Simulation summary

crystal & symmetry & theory & remark & ΔE$_{mix}$ vs. P3221 HgSe and P3221 ZnSe [meV per atom] \\
\hline
Zn5HgSe6 & P1 & PET-OMat-S+D3(BJ) (machine-learned potential) & doubtful: the cell and its end members may not have kept one structure & 19.79 \\